* amorphous In-Ga oxide (In:Ga = 1:5), Ga atom (bonded to 4 O; 3.87 Å from the defect) at interstitial H (charge -1; as H on metal; nearest metals Ga at 1.5 Å, In at 2.5 Å, Ga at 2.8 Å, Ga at 2.9 Å and Ga at 3.2 Å): r2SCAN meta-GGA (remark: not checked against measurements; a learned potential made the glass; usually not the lowest form at this charge; without the cell's charged background, about 0.2 eV higher per unit of positive charge; with the core hole its sign may differ) initial-state Ga 1s binding-energy shift (relative to its element's mean in the defect-free film) -0.26 eV, initial-state Ga 1s binding-energy shift (relative to the same atom without the defect) -0.29 eV
* amorphous InGaZnO4 (cooled at 3 K/ps), Ga atom (bonded to 4 O; 3.42 Å from the defect) at an O vacancy (charge 0; the missing O was bonded to 2 In and 2 Zn; nearest metals In at 1.9 Å, In at 1.9 Å, Zn at 2.2 Å, Zn at 2.3 Å and Ga at 3.4 Å): r2SCAN meta-GGA (remark: not checked against measurements; a learned potential made the glass; with the core hole its sign may differ) initial-state Ga 1s binding-energy shift (relative to its element's mean in the defect-free film) 0.13 eV, initial-state Ga 1s binding-energy shift (relative to the same atom without the defect) 0.22 eV
* amorphous Ga-Zn oxide (Ga:Zn = 1:1), Ga atom (bonded to 5 O; 2.61 Å from the defect) at interstitial H (charge -1; as a hydroxyl; nearest metals Zn at 2.6 Å, Ga at 2.6 Å, Zn at 2.7 Å, Zn at 2.8 Å and Ga at 2.9 Å): r2SCAN meta-GGA (remark: not checked against measurements; a learned potential made the glass; metals trap two of the electrons; without the cell's charged background, about 0.2 eV higher per unit of positive charge; with the core hole its sign may differ) initial-state Ga 1s binding-energy shift (relative to its element's mean in the defect-free film) -0.18 eV, initial-state Ga 1s binding-energy shift (relative to the same atom without the defect) -0.28 eV
* amorphous indium gallium zinc oxide with an atomic ratio of In:Ga:Zn = 2:3:1, Ga atom (bonded to 4 O; 3.08 Å from the defect) at an O vacancy holding one H (charge -1; as H on metal; the missing O was bonded to 1 In, 2 Ga and 1 Zn; nearest metals In at 1.6 Å, Ga at 2.0 Å, Ga at 2.1 Å, Zn at 2.7 Å and Ga at 3.5 Å): r2SCAN meta-GGA (remark: not checked against measurements; a learned potential made the glass; it may ionize in a larger cell; metals trap two of the electrons, and in HSE06 such forms are almost never as stable as charge +1; without the cell's charged background, about 0.2 eV higher per unit of positive charge; with the core hole its sign may differ) initial-state Ga 1s binding-energy shift (relative to its element's mean in the defect-free film) -0.11 eV, initial-state Ga 1s binding-energy shift (relative to the same atom without the defect) -0.25 eV
* In-Ga-O in the amorphous phase (In:Ga at. ratio 1:1), Ga atom (bonded to 4 O; 3.97 Å from the defect) at an O vacancy with one H 2.6 Å away (charge -1; as H on metal; the missing O was bonded to 2 In and 1 Ga; the metals nearest to the vacant site are Ga at 1.6 Å, In at 1.9 Å, In at 2.0 Å, Ga at 3.6 Å and In at 3.7 Å): r2SCAN meta-GGA (remark: not checked against measurements; a learned potential made the glass; metals trap two of the electrons, and in HSE06 such forms are almost never as stable as charge +1; without the cell's charged background, about 0.2 eV higher per unit of positive charge; with the core hole its sign may differ) initial-state Ga 1s binding-energy shift (relative to its element's mean in the defect-free film) -0.01 eV, initial-state Ga 1s binding-energy shift (relative to the same atom without the defect) -0.07 eV
* In-Ga-O in the amorphous phase (In:Ga at. ratio 2:1), Ga atom (bonded to 6 O; 3.94 Å from the defect) at interstitial H (charge -1; as H on metal; nearest metals In at 1.9 Å, In at 1.9 Å, Ga at 2.6 Å, In at 3.2 Å and Ga at 3.3 Å): r2SCAN meta-GGA (remark: not checked against measurements; a learned potential made the glass; usually not the lowest form at this charge; includes a lasting rearrangement of the glass; without the cell's charged background, about 0.2 eV higher per unit of positive charge; with the core hole its sign may differ) initial-state Ga 1s binding-energy shift (relative to its element's mean in the defect-free film) -0.31 eV, initial-state Ga 1s binding-energy shift (relative to the same atom without the defect) -0.01 eV
* amorphous Ga-Zn oxide (Ga:Zn = 2:1), Ga atom (bonded to 4 O; 3.11 Å from the defect) at interstitial H (charge -1; as H on metal; nearest metals Ga at 1.5 Å, Ga at 2.5 Å, Ga at 2.8 Å, Ga at 3.0 Å and Ga at 3.1 Å): r2SCAN meta-GGA (remark: not checked against measurements; a learned potential made the glass; usually not the lowest form at this charge; without the cell's charged background, about 0.2 eV higher per unit of positive charge; with the core hole its sign may differ) initial-state Ga 1s binding-energy shift (relative to its element's mean in the defect-free film) -0.20 eV, initial-state Ga 1s binding-energy shift (relative to the same atom without the defect) 0.12 eV
* amorphous Ga₂O₃, Ga atom (bonded to 4 O; 3.46 Å from the defect) at an O vacancy holding two H (charge +2; as one H on metal and a hydroxyl; the missing O was bonded to 3 Ga; nearest metals Ga at 1.9 Å, Ga at 2.3 Å, Ga at 2.5 Å, Ga at 2.7 Å and Ga at 2.9 Å): r2SCAN meta-GGA (remark: not checked against measurements; a learned potential made the glass; without the cell's charged background, about 0.2 eV higher per unit of positive charge; with the core hole its sign may differ) initial-state Ga 1s binding-energy shift (relative to its element's mean in the defect-free film) 0.22 eV, initial-state Ga 1s binding-energy shift (relative to the same atom without the defect) 0.11 eV
* amorphous Ga-Zn oxide (Ga:Zn = 5:1), Ga atom (bonded to 4 O; 3.75 Å from the defect) at interstitial H (charge -1; as a hydroxyl; nearest metals Ga at 2.3 Å, Zn at 2.4 Å, Ga at 2.6 Å, Ga at 3.1 Å and Zn at 3.2 Å): r2SCAN meta-GGA (remark: not checked against measurements; a learned potential made the glass; metals trap two of the electrons; without the cell's charged background, about 0.2 eV higher per unit of positive charge; with the core hole its sign may differ) initial-state Ga 1s binding-energy shift (relative to its element's mean in the defect-free film) -0.11 eV, initial-state Ga 1s binding-energy shift (relative to the same atom without the defect) -0.09 eV
* In-Ga-O in the amorphous phase (In:Ga at. ratio 3:1), Ga atom (bonded to 4 O; 3.24 Å from the defect) at interstitial H (charge -1; as a hydroxyl; nearest metals In at 2.6 Å, In at 2.6 Å, In at 3.0 Å, In at 3.0 Å and Ga at 3.2 Å): r2SCAN meta-GGA (remark: not checked against measurements; a learned potential made the glass; it may ionize in a larger cell; metals trap two of the electrons, and in HSE06 such forms are almost never as stable as charge +1; includes a lasting rearrangement of the glass; without the cell's charged background, about 0.2 eV higher per unit of positive charge; with the core hole its sign may differ) initial-state Ga 1s binding-energy shift (relative to its element's mean in the defect-free film) 0.10 eV, initial-state Ga 1s binding-energy shift (relative to the same atom without the defect) 0.19 eV
* amorphous indium gallium zinc oxide with an atomic ratio of In:Ga:Zn = 3:1:1, Ga atom (neighbours O at 1.82, 1.82 and 1.91 Å; H at 1.56 Å; nearest metal In at 3.01 Å; 1.56 Å from the defect) at an O vacancy holding one H (charge +1; as H on metal; the missing O was bonded to 2 In, 1 Ga and 1 Zn; nearest metals Ga at 1.7 Å, In at 2.2 Å, In at 2.3 Å, Zn at 2.7 Å and Ga at 3.2 Å): r2SCAN meta-GGA (remark: not checked against measurements; a learned potential made the glass; includes a lasting rearrangement of the glass; without the cell's charged background, about 0.2 eV higher per unit of positive charge; with the core hole its sign may differ) initial-state Ga 1s binding-energy shift (relative to its element's mean in the defect-free film) 0.41 eV, initial-state Ga 1s binding-energy shift (relative to the same atom without the defect) 0.23 eV
* amorphous In-Ga-Zn oxide (In:Ga:Zn = 1:2:1), Ga atom (with a share of the trapped electrons; neighbours O at 1.82, 1.88 and 1.97 Å; nearest metal Ga at 2.44 Å; 1.87 Å from the defect) at an O vacancy (charge 0; the missing O was bonded to 2 Ga and 1 Zn; nearest metals Ga at 1.6 Å, Ga at 1.9 Å, Zn at 2.6 Å, Ga at 3.0 Å and Ga at 3.1 Å): r2SCAN meta-GGA (remark: not checked against measurements; a learned potential made the glass; with the core hole its sign may differ) initial-state Ga 1s binding-energy shift (relative to its element's mean in the defect-free film) 0.19 eV, initial-state Ga 1s binding-energy shift (relative to the same atom without the defect) 0.19 eV
* In-Ga-O in the amorphous phase (In:Ga at. ratio 1:2), Ga atom (bonded to 4 O; 3.26 Å from the defect) at an O vacancy with two H 3.5 and 4.1 Å away (charge 0; as two H on metals; the missing O was bonded to 1 In and 2 Ga; the metals nearest to the vacant site are Ga at 2.0 Å, In at 2.0 Å, Ga at 2.3 Å, In at 3.0 Å and In at 3.5 Å): r2SCAN meta-GGA (remark: not checked against measurements; a learned potential made the glass; with the core hole its sign may differ) initial-state Ga 1s binding-energy shift (relative to its element's mean in the defect-free film) 0.32 eV, initial-state Ga 1s binding-energy shift (relative to the same atom without the defect) 0.04 eV
* amorphous indium gallium zinc oxide with an atomic ratio of In:Ga:Zn = 3:2:1, Ga atom (bonded to 4 O; to 5 O without the defect; 2.90 Å from the defect) at interstitial H (charge +1; as a hydroxyl; nearest metals Ga at 2.5 Å, In at 2.6 Å, In at 2.7 Å, In at 2.8 Å and In at 2.8 Å): r2SCAN meta-GGA (remark: not checked against measurements; a learned potential made the glass; without the cell's charged background, about 0.2 eV higher per unit of positive charge; with the core hole its sign may differ) initial-state Ga 1s binding-energy shift (relative to its element's mean in the defect-free film) 0.23 eV, initial-state Ga 1s binding-energy shift (relative to the same atom without the defect) 0.12 eV
* amorphous indium gallium zinc oxide with an atomic ratio of In:Ga:Zn = 1:3:6, Ga atom (with a share of the trapped electrons; neighbours O at 1.88, 1.89 and 1.96 Å; nearest metal Ga at 2.39 Å; 1.73 Å from the defect) at an O vacancy with one H 3.7 Å away (charge -1; as H on metal; the missing O was bonded to 1 Ga and 3 Zn; the metals nearest to the vacant site are Ga at 1.3 Å, Ga at 1.7 Å, Zn at 2.3 Å, Zn at 3.3 Å and Zn at 3.4 Å): r2SCAN meta-GGA (remark: not checked against measurements; a learned potential made the glass; metals trap two of the electrons, and in HSE06 such forms are almost never as stable as charge +1; without the cell's charged background, about 0.2 eV higher per unit of positive charge; with the core hole its sign may differ) initial-state Ga 1s binding-energy shift (relative to its element's mean in the defect-free film) 0.19 eV, initial-state Ga 1s binding-energy shift (relative to the same atom without the defect) -0.07 eV
* amorphous Ga-Zn oxide (Ga:Zn = 1:2), Ga atom (with a share of the trapped electrons; neighbours O at 1.83, 1.90 and 1.91 Å; nearest metal Ga at 2.48 Å; 1.43 Å from the defect) at an O vacancy (charge 0; the missing O was bonded to 3 Ga; nearest metals Ga at 1.4 Å, Ga at 1.7 Å, Ga at 2.4 Å, Zn at 3.4 Å and Zn at 3.7 Å): r2SCAN meta-GGA (remark: not checked against measurements; a learned potential made the glass; includes a lasting rearrangement of the glass; with the core hole its sign may differ) initial-state Ga 1s binding-energy shift (relative to its element's mean in the defect-free film) 0.14 eV, initial-state Ga 1s binding-energy shift (relative to the same atom without the defect) -0.17 eV
* amorphous indium gallium zinc oxide with an atomic ratio of In:Ga:Zn = 1:3:2, Ga atom (neighbours O at 1.83, 1.85, 1.86 and 1.87 Å; nearest metal Ga at 2.81 Å; 2.18 Å from the defect) at an O vacancy (charge +2; the missing O was bonded to 2 Ga and 1 Zn; nearest metals Ga at 2.0 Å, Zn at 2.2 Å, Ga at 2.2 Å, Ga at 2.9 Å and Ga at 2.9 Å): r2SCAN meta-GGA (remark: not checked against measurements; a learned potential made the glass; without the cell's charged background, about 0.2 eV higher per unit of positive charge; with the core hole its sign may differ) initial-state Ga 1s binding-energy shift (relative to its element's mean in the defect-free film) 0.37 eV, initial-state Ga 1s binding-energy shift (relative to the same atom without the defect) 0.86 eV
* Ga-Zn-O in the amorphous phase (Ga:Zn at. ratio 1:5), Ga atom (bonded to 4 O; 3.76 Å from the defect) at an O vacancy holding one H (charge +1; as H on metal; the missing O was bonded to 1 Ga and 3 Zn; nearest metals Ga at 1.8 Å, Zn at 2.1 Å, Zn at 2.6 Å, Zn at 2.8 Å and Ga at 3.2 Å): r2SCAN meta-GGA (remark: not checked against measurements; a learned potential made the glass; without the cell's charged background, about 0.2 eV higher per unit of positive charge; with the core hole its sign may differ) initial-state Ga 1s binding-energy shift (relative to its element's mean in the defect-free film) 0.25 eV, initial-state Ga 1s binding-energy shift (relative to the same atom without the defect) 0.09 eV
* amorphous indium gallium zinc oxide with an atomic ratio of In:Ga:Zn = 1:4:1, Ga atom (bonded to 4 O; 3.24 Å from the defect) at interstitial H (charge -1; as a hydroxyl; nearest metals Ga at 2.5 Å, In at 2.7 Å, In at 2.8 Å, In at 3.2 Å and Ga at 3.2 Å): r2SCAN meta-GGA (remark: not checked against measurements; a learned potential made the glass; metals trap two of the electrons, and in HSE06 such forms are almost never as stable as charge +1; without the cell's charged background, about 0.2 eV higher per unit of positive charge; with the core hole its sign may differ) initial-state Ga 1s binding-energy shift (relative to its element's mean in the defect-free film) -0.14 eV, initial-state Ga 1s binding-energy shift (relative to the same atom without the defect) -0.02 eV
* amorphous In-Ga-Zn oxide (In:Ga:Zn = 2:1:3), Ga atom (bonded to 4 O; 3.68 Å from the defect) at an O vacancy (charge +2; the missing O was bonded to 1 In, 1 Ga and 2 Zn; nearest metals Zn at 2.2 Å, Ga at 2.3 Å, Zn at 2.4 Å, In at 2.6 Å and Zn at 3.4 Å): r2SCAN meta-GGA (remark: not checked against measurements; a learned potential made the glass; without the cell's charged background, about 0.2 eV higher per unit of positive charge; with the core hole its sign may differ) initial-state Ga 1s binding-energy shift (relative to its element's mean in the defect-free film) 0.15 eV, initial-state Ga 1s binding-energy shift (relative to the same atom without the defect) 0.47 eV